First-principles data

According to r2SCAN+rVV10, Mn(NH3)2Br2 (C2/m) has a magnetic moment of 0.0 μB per atom.